Formula; Method; Remark; Result; experimental value
Au(100)/BP(100) interface; r2SCAN+rVV10 with HSE06 band edges; this method failed a lab check: a barrier's change between two metals on one substrate; "electron barrier 1.16 eV; hole barrier 0.791 eV"; Au on BP: Schottky barrier for holes 0.87 eV (300 K, p-type, atomically clean surface, photoresponse)
A15 W(111)/rhombohedral InSe(0001) interface; r2SCAN+rVV10 with HSE06 band edges; this method failed a lab check: a barrier's change between two metals on one substrate; "electron barrier 0.729 eV; hole barrier 0.395 eV"; -
Ni(001) in contact with Al2O3(01−12) (corundum structure); r2SCAN+rVV10 with HSE06 band edges; -; electron barrier 4.18 eV; Ni on Al2O3 (amorphous): Schottky barrier for electrons 3.5 eV (ALD film on (100) Si, not crystallized, internal photoemission)
Co on a GaAs(001) substrate; r2SCAN with HSE06 band edges; "this method failed a lab check: a barrier's change between two contacts on one III–V crystal; this method failed a lab check: a barrier's change between two nitrides or other such compounds on Si or Ge"; "electron barrier 0.675 eV; hole barrier 0.551 eV"; Co on GaAs: Schottky barrier for electrons 0.86 eV (single crystal, (100) face, n-type, clean surface, C/V), Schottky barrier for holes 0.61 eV (p-type, I-V)
α-W(110)/MgSe(100) interface; r2SCAN+rVV10 with HSE06 band edges; this method failed a lab check: a barrier's change between two metals on one substrate; "electron barrier -0.0708 eV; hole barrier 2.61 eV"; -
Cu on a Si(001) substrate; r2SCAN with HSE06 band edges; -; "electron barrier 0.502 eV; hole barrier 0.617 eV"; Cu on Si: Schottky barrier for electrons 0.58 eV (300 K), Schottky barrier for holes 0.46 eV (p-type)
In on an AlGaSb2(001) substrate; r2SCAN with HSE06 band edges; "this method failed a lab check: a barrier's change between two contacts on one III–V crystal; this method failed a lab check: a barrier's change between two nitrides or other such compounds on Si or Ge"; "electron barrier 0.639 eV; hole barrier 0.209 eV"; -
VSi2 on a ZnTe(110) substrate; r2SCAN with HSE06 band edges; "this method failed a lab check: a barrier's change between two contacts on one III–V crystal; this method failed a lab check: a barrier's change between two nitrides or other such compounds on Si or Ge"; "electron barrier 1.01 eV; hole barrier 0.950 eV"; -
ML MoSe2 in contact with Au(110); r2SCAN+rVV10 with HSE06 band edges; this method failed a lab check: a barrier's change between two contacts, against spectra; "electron barrier 0.570 eV; hole barrier 1.24 eV"; -
Zr2Si on a Si(110) substrate; r2SCAN with HSE06 band edges; -; "electron barrier 0.343 eV; hole barrier 0.776 eV"; -
Fm-3m NbN(100) on Fm-3m Ar(111); r2SCAN+rVV10 with HSE06 band edges; this method failed a lab check: a barrier's change between two metals on one substrate; "electron barrier 2.12 eV; hole barrier 8.29 eV"; -
SmRh(100)/BaSrTi2O6(110) [perovskite (100)] interface; r2SCAN+rVV10 with HSE06 band edges; "this method failed a lab check: a barrier's change between two metals on one substrate; 4f levels left out"; "electron barrier 0.0958 eV; hole barrier 3.21 eV"; -
Pd2Ge on InAs(001); r2SCAN with HSE06 band edges; "this method failed a lab check: a barrier's change between two contacts on one III–V crystal; this method failed a lab check: a barrier's change between two nitrides or other such compounds on Si or Ge"; "electron barrier -0.420 eV; hole barrier 0.669 eV"; -
Cmcm LaRh(001) on Fm-3m Li2S(111), fit 2; r2SCAN+rVV10 with HSE06 band edges; this method failed a lab check: a barrier's change between two metals on one substrate; "electron barrier 1.12 eV; hole barrier 3.21 eV"; -
Ru2Si on BP(110); r2SCAN with HSE06 band edges; "this method failed a lab check: a barrier's change between two contacts on one III–V crystal; this method failed a lab check: a barrier's change between two nitrides or other such compounds on Si or Ge"; "electron barrier 1.37 eV; hole barrier 0.579 eV"; -
NbB2 on AlAs(110); r2SCAN with HSE06 band edges; "this method failed a lab check: a barrier's change between two contacts on one III–V crystal; this method failed a lab check: a barrier's change between two nitrides or other such compounds on Si or Ge"; "electron barrier 0.636 eV; hole barrier 1.36 eV"; -
Co on a Si(001) substrate; r2SCAN with HSE06 band edges; -; "electron barrier 0.503 eV; hole barrier 0.616 eV"; Co on Si: Schottky barrier for electrons 0.81 eV (300 K, n-type, highest reported value)
Zr(0001)/AgLaOS(001) interface; r2SCAN+rVV10 with HSE06 band edges; this method failed a lab check: a barrier's change between two metals on one substrate; "electron barrier 0.437 eV; hole barrier 1.96 eV"; -
Ni3Si(111)/RbDyS2(0001) interface; r2SCAN+rVV10 with HSE06 band edges; "this method failed a lab check: a barrier's change between two metals on one substrate; 4f levels left out"; "electron barrier 2.87 eV; hole barrier 0.267 eV"; -
Cr on Ge(110); r2SCAN with HSE06 band edges; -; "electron barrier 0.471 eV; hole barrier 0.182 eV"; -
Re(10-10)/CuNbO3(021) interface; r2SCAN+rVV10 with HSE06 band edges; this method failed a lab check: a barrier's change between two metals on one substrate; "electron barrier 0.382 eV; hole barrier 1.86 eV"; -
Cmcm ScGe2(010) on I41/amd TaBO4(110); r2SCAN+rVV10 with HSE06 band edges; this method failed a lab check: a barrier's change between two metals on one substrate; "electron barrier 0.789 eV; hole barrier 4.50 eV"; -
Cu6Sn5(001)/InSb(110) interface; r2SCAN+rVV10 with HSE06 band edges; this method failed a lab check: a barrier's change between two metals on one substrate; "electron barrier -0.0503 eV; hole barrier 0.139 eV"; -
NbIr3(111)/MgB9N(0001) interface; r2SCAN+rVV10 with HSE06 band edges; this method failed a lab check: a barrier's change between two metals on one substrate; "electron barrier 1.32 eV; hole barrier 1.03 eV"; -